TaTl₃Se₃S (space group R3m) was studied in r²SCAN shifted to the HSE06 gap + SOC, where its refractive index at 589 nm (across c) equals 3.13 and its refractive index at 589 nm (along c) equals 3.16.
AmLa₃O₇ (space group Cmcm) was studied in r²SCAN shifted to the HSE06 gap, where its refractive index at 589 nm (along a) equals 2.20, its refractive index at 589 nm (along b) equals 2.16 and its refractive index at 589 nm (along c) equals 2.17.
Within r²SCAN+rVV10 shifted to the HSE06 gap, Na3PaSn2Te6 (space group C2/m) is found to have a refractive index at 589 nm (perpendicular to the ab plane) of 3.07, a refractive index at 589 nm (along b) of 3.92 and a refractive index at 589 nm (along a) of 4.02.
Within r²SCAN+rVV10 shifted to the HSE06 gap, PbCsAsCl₆ (space group P312) is found to have a refractive index at 589 nm (across c) of 1.97 and a refractive index at 589 nm (along c) of 1.94.
Within r²SCAN+rVV10 shifted to the HSE06 gap, TcI₂Cl₂ (space group Immm) is found to have a refractive index at 589 nm (along a) of 4.03, a refractive index at 589 nm (along b) of 3.11 and a refractive index at 589 nm (along c) of 3.52.
Si(NH₃)₂F₄·2NH₃ (space group Cmce) was studied in r²SCAN+rVV10 shifted to the HSE06 gap, where its refractive index at 589 nm (along a) equals 1.42, its refractive index at 589 nm (along b) equals 1.42 and its refractive index at 589 nm (along c) equals 1.45.
Within r²SCAN shifted to the HSE06 gap + SOC, GaYPbCl₆ (space group P4₂nm) is found to have a refractive index at 589 nm (across c) of 1.99 and a refractive index at 589 nm (along c) of 2.03.
FeNiS₄ (space group P2₁/c) was studied in r²SCAN shifted to the HSE06 gap, where its refractive index at 589 nm (at 26° from a) equals 3.80, its refractive index at 589 nm (along b) equals 3.91 and its refractive index at 589 nm (at 26° from c) equals 3.93.